Compound, Symmetry, System, Method, ⟨δ⟩ relative to CaSnO3 or SnO2 [mm/s]
Sc3Ni4Sn4, Immm, Sn-119 Mossbauer data, r2SCAN, 1.72
Nb12IrSn3, Pmmm, 119Sn Mössbauer spectrum, r2SCAN, 1.41
HfMn6GaSn5, P-6m2, Sn-119 Mossbauer data, r2SCAN, 1.89
CaScSn2, Amm2, 119Sn Mössbauer spectrum, r2SCAN, 1.96